With GFN1-xTB (tight binding), we obtain for TaMo₃S₈ (P6̄m2) (remark: doubtful: it relaxed to a cell whose proportions differ from the given one's by over 8%) an electronic DOS in a window of about ±0.4 eV centered on the Fermi energy of 0.218 states/eV per atom.

With LDA+SOC, we obtain for Lu₄PdGe₈ (Pmm2) (at 5 GPa) an electronic DOS in a window of about ±0.4 eV centered on the Fermi energy of 0.339 states/eV per atom.

Calculations on Nb₂CN (Fd3̄m) with PBEsol yield an electronic DOS in a window of about ±0.4 eV centered on the Fermi energy of 0.360 states/eV per atom and a total energy with respect to the Imma-ordered phase of -9.334 meV atom⁻¹.

Calculations on Ti2PtNiSi2 (Pmn21) (-1.5% biaxial strain in the (010) plane) with BLYP yield an electronic DOS in a window of about ±0.4 eV centered on the Fermi energy of 0.529 states/eV per atom, an E_strain of 6.182 meV atom⁻¹ and a mean in-plane normal stress in the tension-positive convention of -4.539 GPa.

With r2SCAN, we obtain for Ni2H (R-3m) (no spin) (remark: doubtful) an electronic DOS in a window of about ±0.4 eV centered on the Fermi energy of 1.038 states/eV per atom.

With PBE+D3(BJ), we obtain for ordered VS₁.₅Te₀.₅ (Imm2) (on the lattice of Mo2S3Te) an electronic DOS in a window of about ±0.4 eV centered on the Fermi energy of 0.613 states/eV per atom, a spin polarization near EF of -17.35 % and a largest atomic spin magnetic moment of 0.726 μB.

Calculations on TaNbW2As8 (Cm) (-1% biaxial strain in the (100) plane) with PBE yield an electronic DOS in a window of about ±0.4 eV centered on the Fermi energy of 0.332 states/eV per atom.

Calculations on Ti₃Al₃C₅ (P6₃/mmc) with r2SCAN+SOC yield an electronic DOS in a window of about ±0.4 eV centered on the Fermi energy of 0.124 states/eV per atom.